First-principles data

According to PBEsol, fully quasi-harmonic, rhombohedral La2CeO4S in R-3m, rhombohedral has a mean linear thermal expansion at 300 K in the full quasi-harmonic approximation by PBEsol of 11.1 10⁻⁶/K.